[transition-state theory with Eckart tunneling on ωB97M-V//ωB97X-D3(BJ)] protolysis reaction Rh(CH₂CHCH₂)₃(g) + (CH₃)₂NNH₂(g) → Rh(CH₃N(CH₃)NH)(CH₂CHCH₂)₂(g) + CH₃CHCH₂(g) (remark: this method missed its lab check on rates): common logarithm of the high-pressure limiting rate coefficient in cm³ molecule⁻¹ s⁻¹ at 100 °C = -26.6, common logarithm of the high-pressure limiting rate coefficient in cm³ molecule⁻¹ s⁻¹ at 200 °C = -24.6, common logarithm of the high-pressure limiting rate coefficient in cm³ molecule⁻¹ s⁻¹ at 300 °C = -23.2, common logarithm of the high-pressure limiting rate coefficient in cm³ molecule⁻¹ s⁻¹ at 400 °C = -22.1